According to r2SCAN on HSE06 geometries, a pair made of a titanium atom occupying a zirconium lattice site and interstitial oxygen (Ti_Zr–O_i) in m-ZrO2 (charge +1, spin 1/2, about C1 symmetry, nucleus: O with 1 O at 1.35 Å and 3 Zr at 2.20 to 2.78 Å, part of the defect and with the most spin) has a net spin on the atom (in its Voronoi cell) of 0.497 electrons.